Simulation summary

Q: What does r²SCAN on HSE06 geometries give for B on N's site next to a vacancy of N in h-BN (space group P63/mmc) (at the measured lattice, charge 0, spin 1/2, about Cs symmetry, nucleus: B with 2 N at 1.43 to 1.44 Å and 1 B at 1.58 Å, 1.58 Å from the atom with the most spin)?
A: The ¹¹B quadrupolar coupling constant CQ is 4.70 MHz and the Voronoi atomic spin population ρ is 0.048 electrons.